Computed values

compound & symmetry & system & functional & result \\
\hline
orthorhombic Al$_{3}$Ga$_{5}$P$_{8}$ & Amm2 & -3% uniaxial strain along [001], other dimensions held & HSE & calculated direct band gap 2.009 eV; E$_{strain}$ 8.296 meV atom⁻¹; uniaxial stress (tension positive) -4.313 GPa \\
tetragonal PdPtHf$_{4}$ & P4/mmm & - & WC & mean density of states in a window of roughly ±0.2 eV centred on E$_{F}$ 0.555 states/eV per atom \\
triclinic C$_{6}$H$_{14}$CuN$_{4}$O$_{12}$ & P-1 & - & vdW-DF-C09 & calculated bandgap 0.7 eV \\
hexagonal AlAuNd & P-62m & on the lattice of NdCuAl & v2-sregTM & near-E$_{F}$ spin polarization 51.63 %; maximum atom-resolved spin moment 2.906 μB \\